Calculated properties

## F-43m zinc sulfide (110)/I-42d silver aluminum sulfide (110) stack
r2SCAN+rVV10 results
reversible work per unit area to separate the interface into two free surfaces: 0.52 J/m^2
shortest cross-interface distance d_min: 2.28 Å
interfacial dipole step Δ_dip: -0.64 eV

## P6/mmm LaGa2(0001)/Fm-3m hafnium dodecaboride (100) stack
r2SCAN+rVV10 results
work per unit area to separate the interface into two free surfaces: 3.05 J/m^2
shortest film–substrate distance: 2.47 Å
contact potential Vc: -1.30 eV

## Fm-3m scandium arsenide (100)/P6_3/mmc molybdenum diselenide (0001) stack
r2SCAN+rVV10 results
remark: this method failed a lab check: work of separation
work per unit area to separate the interface into two free surfaces: 0.37 J/m^2

## Pmmn RuB2(001) on C2/m In2Si2O7(110)
r2SCAN+rVV10 results
remark: this method failed a lab check: work of separation
work per unit area to separate the interface into two free surfaces: 1.83 J/m^2

## sodium(110) bonded to molybdenum disilicide (001)
r2SCAN+rVV10 results
reversible work per unit area to separate the interface into two free surfaces: 1.46 J/m^2
work of adhesion (capped at twice the metal surface energy): 0.53 J/m^2
wetting angle: 0 degrees
interfacial spacing d: 2.13 Å

## indium(101) bonded to N-terminated tungsten carbide-type tantalum nitride (10−12)
r2SCAN+rVV10 results
reversible work per unit area to separate the interface into two free surfaces: 1.24 J/m^2
work of adhesion (capped at twice the metal surface energy): 1.03 J/m^2
wetting angle: 0 degrees
interfacial spacing d: 1.72 Å

## Pm-3m ScPt(110)/P2_1/c lanthanum disilicate (011) stack
r2SCAN+rVV10 results
remark: this method failed a lab check: work of separation
work per unit area to separate the interface into two free surfaces: 1.30 J/m^2

## P6_3/mmc trititanium aluminide (10-10)/I4/mmm bismuth oxyselenide (112) stack
r2SCAN+rVV10 results
remark: this method failed a lab check: work of separation
work per unit area to separate the interface into two free surfaces: 3.55 J/m^2